Simulation summary

With PBE, we obtain for Ba₂ZrTiSe₆ (space group Pmm2) a ΔEf of -1.50 eV per atom.
Calculations on ScCdGe (space group P63mc) with PET-OMAD-S (machine-learned potential) yield a ΔEf of -0.38 eV per atom.
Calculations on TaRuIrCo (space group Pmmm) with LDA yield a ΔEf of -0.41 eV per atom.
With PBEsol, we obtain for MnCo₆ (space group Cmcm) (remark: doubtful) a ΔEf of 0.24 eV per atom.